Simulation summary

According to r2SCAN, dissolved Ag in TiC [Fm-3m] (rich limits set by the pure elements or spontaneous vacancies, ignoring other compounds) (remark: this method missed its lab check; this route is in doubt) has an activation energy for Ti-vacancy-mediated diffusion at equilibrium under Ti-rich conditions, referenced to the most stable site of 10.89 eV and an activation energy for Ti-vacancy-mediated diffusion at equilibrium under C-rich conditions, referenced to the most stable site of 8.49 eV.